First-principles data

According to r2SCAN, an O atom (bonded to 3 In; 2.82 Å from the defect) at an O vacancy (charge 0; the missing O was bonded to 4 In; nearest metals In at 1.8 Å, In at 2.0 Å, In at 2.4 Å, In at 2.6 Å and In at 3.3 Å) in a-In-Ga-O (cation ratio In:Ga = 3:1) (remark: not checked against measurements; a learned potential made the glass; it may ionize in a larger cell; with the core hole its sign may differ) has an initial-state contribution to the O 1s binding energy shift from the average over O atoms in the defect-free film of 0.52 eV and an initial-state O 1s core-level binding energy shift relative to the same atom in the defect-free structure of 0.31 eV.